K2TeSe2 (space group Cmc21) | derived from HSE06, and from the study of doping limits (r2SCAN+rVV10, against HSE06's band edges) | separation of the n-type and p-type Fermi-level pinning energies 1.73 eV
Li<sub>2</sub>Mg<sub>3</sub>BeIn<sub>2</sub>Te<sub>8</sub> (space group P-4, No. 81) | derived from HSE06, and from the study of doping limits (r2SCAN+rVV10, against HSE06's band edges) | separation of the n-type and p-type Fermi-level pinning energies 0.64 eV
2-manganese tetraphosphide | derived from HSE06, and from the study of doping limits (r2SCAN, against HSE06's band edges) | separation of the n-type and p-type Fermi-level pinning energies 2.90 eV
Al<sub>14</sub>Sb<sub>17</sub> (space group R3m, No. 160) | derived from HSE06, and from the study of doping limits (r2SCAN+rVV10, against HSE06's band edges) | separation of the n-type and p-type Fermi-level pinning energies 0.77 eV
Li<sub>2</sub>MgSnSe<sub>4</sub> (space group P2/m, No. 10) | derived from HSE06, and from the study of doping limits (r2SCAN+rVV10, against HSE06's band edges) | separation of the n-type and p-type Fermi-level pinning energies 0.17 eV
Cd<sub>2</sub>Sn<sub>2</sub>Sb<sub>3</sub>As (space group C2, No. 5) | derived from HSE06, and from the study of doping limits (r2SCAN+rVV10, against HSE06's band edges) | separation of the n-type and p-type Fermi-level pinning energies 0.80 eV
LiP<sub>3</sub>H<sub>2</sub> (space group Cc, No. 9) | derived from HSE06, and from the study of doping limits (r2SCAN, against HSE06's band edges) | separation of the n-type and p-type Fermi-level pinning energies 1.45 eV
MgSc<sub>8</sub>(SH)<sub>6</sub>Se<sub>2</sub>S<sub>8</sub> (space group C2, No. 5) | derived from HSE06, and from the study of doping limits (r2SCAN, against HSE06's band edges) | separation of the n-type and p-type Fermi-level pinning energies 0.66 eV
LiAl<sub>5</sub>Sb<sub>4</sub>Te<sub>2</sub> (space group C2, No. 5) | derived from HSE06, and from the study of doping limits (r2SCAN+rVV10, against HSE06's band edges) | separation of the n-type and p-type Fermi-level pinning energies 0.54 eV
hexagonal-diamond Ge (space group P63/mmc) | derived from HSE06, and from the study of doping limits (r2SCAN, against HSE06's band edges) | separation of the n-type and p-type Fermi-level pinning energies 2.80 eV
Cu2Ta4O11 (space group C2/c) | derived from HSE06, and from the study of doping limits (r2SCAN, against HSE06's band edges) | separation of the n-type and p-type Fermi-level pinning energies -0.11 eV
AgGa<sub>5</sub>S<sub>8</sub> (space group P-4, No. 81) | derived from HSE06, and from the study of doping limits (r2SCAN+rVV10, against HSE06's band edges) | separation of the n-type and p-type Fermi-level pinning energies 0.75 eV
wurtzite-derived Mg2SbN3 (space group Cmc21) | derived from HSE06, and from the study of doping limits (r2SCAN+rVV10, against HSE06's band edges) | separation of the n-type and p-type Fermi-level pinning energies 2.51 eV
Li<sub>3</sub>Ga<sub>2</sub>N<sub>3</sub> (space group P3m1, No. 156) | derived from HSE06, and from the study of doping limits (r2SCAN, against HSE06's band edges) | separation of the n-type and p-type Fermi-level pinning energies 0.38 eV
Na<sub>2</sub>Al<sub>2</sub>Si<sub>2</sub>Te<sub>2</sub>Se<sub>5</sub>S (space group P1, No. 1) | derived from HSE06, and from the study of doping limits (r2SCAN+rVV10, against HSE06's band edges) | separation of the n-type and p-type Fermi-level pinning energies 0.61 eV
Zn<sub>3</sub>Al<sub>2</sub>GeSe<sub>8</sub> (space group P-4, No. 81) | derived from HSE06, and from the study of doping limits (r2SCAN+rVV10, against HSE06's band edges) | separation of the n-type and p-type Fermi-level pinning energies 0.91 eV
HfZr<sub>2</sub>N<sub>4</sub> (space group Cmcm, No. 63) | derived from HSE06, and from the study of doping limits (r2SCAN, against HSE06's band edges) | separation of the n-type and p-type Fermi-level pinning energies 1.56 eV
Y(SeH)Se (space group Pmn2<sub>1</sub>, No. 31) | derived from HSE06, and from the study of doping limits (r2SCAN, against HSE06's band edges) | separation of the n-type and p-type Fermi-level pinning energies 0.93 eV
AgScS<sub>2</sub> (space group P3m1, No. 156) | derived from HSE06, and from the study of doping limits (r2SCAN, against HSE06's band edges) | separation of the n-type and p-type Fermi-level pinning energies 0.54 eV
SrHgS<sub>2</sub> (space group R-3m, No. 166) | derived from HSE06, and from the study of doping limits (r2SCAN, against HSE06's band edges) | separation of the n-type and p-type Fermi-level pinning energies 2.69 eV
Na<sub>3</sub>Y<sub>4</sub>AgSe<sub>4</sub>S<sub>4</sub> (space group Cm, No. 8) | derived from HSE06, and from the study of doping limits (r2SCAN, against HSE06's band edges) | separation of the n-type and p-type Fermi-level pinning energies 0.52 eV
Ag2CdSiS4 (space group P21/c) | derived from HSE06, and from the study of doping limits (r2SCAN, against HSE06's band edges) | separation of the n-type and p-type Fermi-level pinning energies 0.85 eV
MgSnP<sub>2</sub> (space group I-42d, No. 122) | derived from HSE06, and from the study of doping limits (r2SCAN, against HSE06's band edges) | separation of the n-type and p-type Fermi-level pinning energies 1.30 eV
Zn<sub>2</sub>PI (space group I-42d, No. 122) | derived from HSE06, and from the study of doping limits (r2SCAN, against HSE06's band edges) | separation of the n-type and p-type Fermi-level pinning energies 1.29 eV